Formula	Symmetry	System	Theory	Result
PdAuGa2	#123	-	HSE06	lowest zone-center optical phonon frequency (negative if imaginary) 42.86 1/cm
AgCuSnTe3	#11	-	SevenNet-l3i5 (machine-learned potential)	lowest zone-center optical phonon frequency (negative if imaginary) 21.56 1/cm
TaCu2	#139	-	SG4	lowest zone-center optical phonon frequency (negative if imaginary) 142.0 1/cm
C18H10Se2	#14	-	r²SCAN+D4	lowest zone-center optical phonon frequency (negative if imaginary) 42.33 1/cm; average high-frequency dielectric constant 3.830; zero-frequency electronic refractive index (directional average) 1.957
MnRh2In	#123	+2% (001) biaxial strain, out-of-plane dimension fixed	r2SCAN	lowest zone-center optical phonon frequency (negative if imaginary) 128.0 1/cm
YGa3	#221	biaxial ε∥ = -1%, (001) plane	PBEsol	lowest zone-center optical phonon frequency (negative if imaginary) 89.25 1/cm
KNaAl2Ge2	#99	P = 4 GPa	PET-OMAD-S (machine-learned potential)	lowest zone-center optical phonon frequency (negative if imaginary) 94.67 1/cm
K2CdH4	#139	-	PBEsol	lowest zone-center optical phonon frequency (negative if imaginary) 107.7 1/cm; average high-frequency dielectric constant 4.638; zero-frequency electronic refractive index (directional average) 2.154; optical birefringence (extraordinary minus ordinary) -0.192
Pt2Mg3	#164	-	AM05	lowest zone-center optical phonon frequency (negative if imaginary) 95.64 1/cm
LiNGeO	#148	-	MACE-MPA-0 (machine-learned potential)	lowest zone-center optical phonon frequency (negative if imaginary) 64.47 1/cm
K2LiMnH6	#164	-	PET-OMat-S (machine-learned potential)	lowest zone-center optical phonon frequency (negative if imaginary) 84.81 1/cm
Sc4GeSe3	Cmmm	-	PET-OMat-S (machine-learned potential)	lowest zone-center optical phonon frequency (negative if imaginary) 94.31 1/cm
Y3PdNiCuIn3	P-6	-	HSE06	lowest zone-center optical phonon frequency (negative if imaginary) 84.80 1/cm
Al5Zn	#51	-	MACE-MPA-0 (machine-learned potential)	lowest zone-center optical phonon frequency (negative if imaginary) 60.21 1/cm
Gd6CoTe2	#189	-	MACE-MPA-0 (machine-learned potential)	lowest zone-center optical phonon frequency (negative if imaginary) 52.06 1/cm
TiW3Co8	P-4m2	-	SevenNet-l3i5 (machine-learned potential)	lowest zone-center optical phonon frequency (negative if imaginary) -30.64 1/cm